- HfSnO4 in P21212: PBEsol effective mass of electrons 0.37 m₀
- ScTaO4 in P21, +0.5% uniaxial strain along [100]: PBE (remark: doubtful) effective mass of electrons 2.55 m₀
- MgSn3O4 in Cm: LDA effective mass of electrons 0.38 m₀
- monoclinic In3AlP2As2 in Cm: r2SCAN effective mass of electrons 0.08 m₀
- In2TeSe in Cm: PBE+D3(BJ) (remark: doubtful: the gap is so narrow that the bands may be inverted) effective mass of electrons 0.06 m₀
- monoclinic Mg3Be3Zn2S8 in C2/m, pressurized to 8 GPa: WC effective mass of electrons 0.37 m₀
- tetragonal potassium tetrafluoroaluminate in I-4m2: LDA effective mass of electrons 0.58 m₀
- tetragonal Pb2SnTiO6 in P4/mmm: PBEsol (remark: doubtful) effective mass of electrons 0.70 m₀
- MgZn2O3 in Imm2, at 20 GPa: PBE effective mass of electrons 0.26 m₀
- rhodochrosite (manganese carbonate), -0.5% equibiaxial strain in (10-10): r2SCAN effective mass of electrons 1.35 m₀
- rhombohedral Ti2Si3C5 in R3m: PBEsol effective mass of electrons 0.70 m₀
- monoclinic InGaAl4N6 in Cm: rSCAN effective mass of electrons 0.27 m₀
- hexagonal WMoTe4 in P-6m2: r²SCAN+D3(BJ)-ATM (remark: doubtful) effective mass of electrons 0.49 m₀
- Ge3Si3N8 in Pm, +2% biaxial strain in the (010) plane, other dimensions held: PBE+D3 effective mass of electrons 0.39 m₀
- orthorhombic Ba2TiSnO6 in Amm2, +2% axial strain along [001] at fixed cross-section: PBE effective mass of electrons 0.46 m₀
- monoclinic GaYN2 in Cm: r2SCAN effective mass of electrons 0.30 m₀
- monoclinic ScInSi2O7 in C2/c: PBEsol effective mass of electrons 0.46 m₀
- orthorhombic BaSrZr2O6 in Imm2, -2% equibiaxial strain in (010): revPBE effective mass of electrons 0.69 m₀
- Al4N3Cl3, free-standing 2D crystal: LDA effective mass of electrons 0.50 m₀
- tetragonal lead titanate, +3% axial strain along [001] at fixed cross-section: PBEsol (remark: doubtful) effective mass of electrons 0.90 m₀
- monoclinic YLuSi2O7 in C2, uniaxial [001] strain of +2%: PBEsol effective mass of electrons 0.47 m₀
- trigonal Sc2InN3 in P-3m1: PBEsol effective mass of electrons 0.52 m₀
- orthorhombic Cu2InAlO4 in Imm2, -1% equibiaxial strain in (100): PBE effective mass of electrons 0.54 m₀
- hexagonal In2PCl in P-6m2: GLLB-SC (remark: doubtful) effective mass of electrons 0.64 m₀
- orthorhombic CdHgH3F in Amm2: PBE+D3 effective mass of electrons 0.32 m₀
- monoclinic In2TeS in Cm: PBE effective mass of electrons 0.31 m₀
- beta-silicon nitride, shear strain of +4.5% between the [1-100] and [11-20] directions: PBE effective mass of electrons 0.50 m₀ [experimental value: Si3N4 (amorphous): electron mass = 0.5 m_e (film, approximate value)]
- pyrite-type HAlO2, uniaxial [001] strain of +2.4%: r2SCAN effective mass of electrons 0.38 m₀
- rhombohedral ScBi2FeO6 in R3, +2% equibiaxial strain in (0001): PBEsol+U (remark: doubtful) effective mass of electrons 3.18 m₀
- monoclinic GaAl3Se6 in Cm: mBJ effective mass of electrons 0.19 m₀
- TiSiO4 in C2, +1.5% biaxial strain in the (100) plane, other dimensions held: PBE effective mass of electrons 2.28 m₀
- tetragonal Sr2ScTaO6 in P4/mmm: PBE (remark: doubtful) effective mass of electrons 0.44 m₀